DFT (r2SCAN) predicts that a dilute Al solute in InCe3 [No. 221] (remark: it replaces In; with a chemical potential of -1.36 eV for the replaced atom) has a heat of solution from its element of -0.85 eV.
r²SCAN with HSE06 band edges gives a chlorine vacancy (V_Cl) in MoDyO4Cl [No. 12] (remark: further charges may be stable; 4f levels left out) a transition level above valence band (+1/0) of 2.51 eV and a transition level below conduction band (+1/0) of 1.29 eV.
hybrid DFT (HSE06) gives the (11-20) surface plane of Mn2BaF6 [No. 162] (terminated by 2 F, with F beneath, from the bulk band edges) an ionization potential of 6.34 eV.
DFT (r2SCAN) predicts that the (110) surface plane of Sn7Ti3O20 [No. 65] (terminated by 5 O, with Ti2Sn3 beneath, from the bulk band edges) has an electron affinity of 5.65 eV.
DD-RSH-CAM gives interstitial H in Sr2(CN2)Cl2 [C2/m] a transition level above valence band (+1/-1) of 4.29 eV and a transition level below conduction band (+1/-1) of 2.83 eV.
DFT (r2SCAN) gives the (0001) surface plane of δ1-MoN (terminated by half a layer of N, with Mo beneath) a surface energy of 1.59 J/m².
r²SCAN+U gives the (100) surface plane of VMnBiO5 [No. 2] (BiO-terminated, with O beneath) an outer atoms move out from slab middle (Bi) of -0.10 Å and an outer atoms move out from slab middle (O) of -0.07 Å.
hybrid DFT (HSE06) gives the (110) surface plane of AlAgSeS [No. 9] (Se-terminated, with Al beneath, from the bulk band edges) an ionization potential of 6.63 eV.
DFT (r2SCAN) predicts that the (110) surface plane of AlFe [No. 123] (AlFe-terminated, with AlFe beneath) has a tensile surface stress averaged over directions of 1.6 N/m.
DD-RSH-CAM gives Mg on Si's site in 3C-SiC [F-43m] (remark: further charges may be stable) an emission width at 300 K (electron capture at charge 0) of 0.38 eV.
r²SCAN with HSE06 band edges predicts that a scandium vacancy (V_Sc) in ordered Sc0.5Al0.5N [No. 26] has a unpaired electrons (charge +3) of 0.00, a unpaired electrons (charge +2) of 1, a unpaired electrons (charge +1) of 0.00, a unpaired electrons (charge -1) of 2, a unpaired electrons (charge -2) of 1 and a unpaired electrons (charge -3) of 0.00.
DFT (r2SCAN) predicts that a random alloy of Zr0.75Ti0.25Si [Pnma] has an energy of formation of -0.91 eV per atom.
DFT (r2SCAN) predicts that the (101) surface plane of Ni2ZnO4 [No. 88] (Zn-terminated, with 2 O beneath) has a work function of 6.09 eV.
r²SCAN with HSE06 band edges gives antisite magnesium on the tungsten sublattice (Mg_W) in WMgSr2O6 [No. 87] (remark: further charges may be stable) an emission width at 300 K (electron capture at charge -3) of 0.63 eV.
r²SCAN+rVV10 predicts that a neutral potassium vacancy (V_K) in Ag2KSbS4 [No. 121] (K-rich limit) has a unrelaxed formation energy of 3.53 eV.
DD-RSH-CAM predicts that S on N's site in NaPO3NH3 [P63] has a transition level above valence band (+1/-1) of 6.29 eV and a transition level below conduction band (+1/-1) of 3.70 eV.